When acetylacetone (enol) adsorbed on bare α-Al2O3(0001) (coverage 0.73 per nm², reacted: split into C5H7O2 (on Al) and H (on O), 1 O-H bond opened) is calculated with rev-vdW-DF2//r2SCAN+rVV10 (remark: other products may be lower), the reactive adsorption energy relative to the gas-phase molecule (negative = exothermic) is -2.83 eV.